r2SCAN run on Pt9ZnSn2 (P4/mmm) finished: density of states at the Fermi level = 0.58 per eV per atom
r2SCAN+rVV10 run on PdVTe2 (Pmna, #53) finished: formation enthalpy = -0.37 eV atom⁻¹
r2SCAN run on BaPtInSn2 (Imm2, #44) finished: 5p-projected electron count per Ba site in the occupied bands = 6.0, DOS-weighted average of E − EF over occupied Ba 5p states = -13.73 eV, 5d-projected electron count per Pt site in the occupied bands = 9.1, DOS-weighted average of E − EF over occupied Pt 5d states = -3.34 eV, 5s-projected electron count per In site in the occupied bands = 1.3, DOS-weighted average of E − EF over occupied In 5s states = -5.32 eV
r2SCAN run on dizinc titanate (Imma, #74) finished: conduction-band density-of-states effective mass = 1.1 m_0, effective conduction band density of states (300 K) = 2.9e+19 cm^-3, energy difference between the first and second conduction bands = 0.69 eV, mh* = 1.5 m_0, density-of-states mass md* for holes = 1.7 m_0, VB effective density of states at 300 K = 5.8e+19 cm^-3
r2SCAN run on LaY3Au2 (Pmc2_1, #26) finished: lanthanum 5d density of states at the Fermi energy per eV per lanthanum atom = 1.16, lanthanum 4f density of states at the Fermi energy per eV per lanthanum atom = 0.13, yttrium 4d density of states at the Fermi energy per eV per yttrium atom = 0.96, gold 5d density of states at the Fermi energy per eV per gold atom = 0.080
HSE06 run on BaRhAgSb2 (P4/nmm, #129) finished: calculated band-gap energy (incl. SOC) = 0.00 eV
r2SCAN run on Ca4Ta2O9 (Pbcn, #60) finished: SOC-corrected cohesive energy = 6.55 eV atom⁻¹
r2SCAN+rVV10 run on Y4Te3S4 (C2/m, #12) finished: hole mass along an axis tilted 11° from [10−1] = 0.47 m_0, hole mass along an axis tilted 11° from [101] = 0.73 m_0, hole effective mass along [010] = 2.2 m_0